Crystal  Space group  Method  Result
MoNiO₄  P2₁/c  r2SCAN+U  elastic constant (C46) -0.9 GPa
NiCdKCl₆  C2  r2SCAN+U+rVV10  energy above hull 117 meV/atom; density 2.94 g/cm³
AlFe₂Cl₈  C2/m  r2SCAN+U+rVV10  mean Bader charge (Fe) 1.49 e; mean Bader charge (Al) 2.46 e; mean Bader charge (Cl) -0.68 e
Rh₅NbHf₂  Pbam  r2SCAN  mean Bader basin volume (Hf) 12.3 Å³; mean Bader basin volume (Nb) 12.5 Å³; mean Bader basin volume (Rh) 18.0 Å³